Calculated properties

180° wall between polar domains on the (31-40) plane of wurtzite CuBr, an IDB* with a kink every 3½ cells, whose step moves those kinks / r2SCAN (remark: not checked against measurements) / DW energy: 9.4 mJ/m² / ΔE‡ for a one-step displacement of the whole domain wall, per wall area: 27.1 mJ/m² / domain-to-domain polarization change, ΔP: 59.3 μC/cm2
the 180° domain wall on (10-10) in R3c LiTaO3, the X wall, at -3% biaxial strain across the polar axis / LDA on r2SCAN+rVV10 geometries (remark: not checked against measurements; the cell's two walls differ) / DW energy: 101.4 mJ/m² / ΔE‡ for a one-step displacement of the whole domain wall, per wall area: 33.6 mJ/m²
the 180° domain wall on (21-30) in wurtzite Al0.796Sc0.204N, an IDB* with a kink every 2½ cells, whose step moves those kinks, one random arrangement of 216 sites / HSE06 on r2SCAN+rVV10 geometries (remark: not checked against measurements) / DW energy: 219 mJ/m²
the 180° domain wall on (10-10) in wurtzite MgSe, the zigzag inversion boundary IDB* / r2SCAN+rVV10 (remark: not checked against measurements) / DW energy: 82.7 mJ/m² / ΔE‡ for a one-step displacement of the whole domain wall, per wall area: 179.3 mJ/m² / critical electric field for barrier-free rigid-wall translation at 0 K: 21 MV/cm / domain-to-domain polarization change, ΔP: 101.0 μC/cm2
180° wall between polar domains on the (10-10) plane of wurtzite Al0.250In0.750N, the zigzag inversion boundary IDB*, one random arrangement of 216 sites / r2SCAN+rVV10 (remark: not checked against measurements) / DW energy: 252 mJ/m² / mean energy barrier for one-step propagation of a planar domain wall: 461 mJ/m²
(010) 180° domain wall in orthorhombic Pca21 Hf0.75Zr0.25O2, with the tetragonal pattern kept and the polar layers shifted by half a cell, cations ordered with one Zr in each 12-atom cell / HSE06 on r2SCAN+rVV10 geometries (remark: not checked against measurements; the cell's two walls differ) / DW energy: 322.7 mJ/m² / E_b for whole-wall migration by one step, oxygen staying within its cation tetrahedron: 44.3 mJ/m²
(010) 180° domain wall in orthorhombic Pca21 ZrO2, with the tetragonal pattern kept and the polar layers shifted by half a cell / r2SCAN+rVV10 (remark: not checked against measurements) / DW energy: 277.3 mJ/m² / E_b for whole-wall migration by one step, oxygen staying within its cation tetrahedron: 48.1 mJ/m² / critical electric field for barrier-free sideways motion of the whole domain boundary at 0 K, with no O leaving its cation tetrahedron: 2.9 MV/cm / polarisation change across the wall, with oxygen remaining in its cation tetrahedron: 107.4 μC/cm2 / expansion perpendicular to the domain wall: 8 pm
(110) 180° domain wall in orthorhombic Pca21 Hf0.5Zr0.5O2, with the tetragonal pattern kept and the polar layers shifted by half a cell, cations ordered in planes that alternate along a / r2SCAN+rVV10 (remark: not checked against measurements) / DW energy: 398.6 mJ/m² / E_b for whole-wall migration by one step, oxygen staying within its cation tetrahedron: 25.4 mJ/m² / critical electric field for barrier-free sideways motion of the whole domain boundary at 0 K, with no O leaving its cation tetrahedron: 1.6 MV/cm / polarisation change across the wall, with oxygen remaining in its cation tetrahedron: 108.0 μC/cm2 / expansion perpendicular to the domain wall: 8 pm
(010) 180° domain wall in orthorhombic Pca21 HfO2, with the tetragonal pattern kept and the polar layers shifted by half a cell, at +2% biaxial strain across the polar axis / HSE06 on r2SCAN+rVV10 geometries (remark: not checked against measurements) / DW energy: 185.4 mJ/m² / E_b for whole-wall migration by one step, oxygen staying within its cation tetrahedron: 50.8 mJ/m²
180° wall between polar domains on the (21-30) plane of wurtzite Al0.833Y0.167N, an IDB* with a kink every 2½ cells, whose step moves those kinks, one random arrangement of 216 sites / r2SCAN+rVV10 (remark: not checked against measurements; a lower form on the path isn't counted) / DW energy: 239 mJ/m²
the 180° domain wall on (110) in tetragonal KNbO3, at -3% biaxial strain across the polar axis / HSE06 on r2SCAN+rVV10 geometries (remark: not checked against measurements) / DW energy: 45.8 mJ/m²
180° wall between polar domains on the (31-40) plane of wurtzite MgTe, an IDB* with a kink every 3½ cells, whose step moves those kinks / r2SCAN+rVV10 (remark: not checked against measurements) / DW energy: 81.8 mJ/m² / ΔE‡ for a one-step displacement of the whole domain wall, per wall area: 41.0 mJ/m² / critical electric field for barrier-free rigid-wall translation at 0 K: 16 MV/cm / domain-to-domain polarization change, ΔP: 87.7 μC/cm2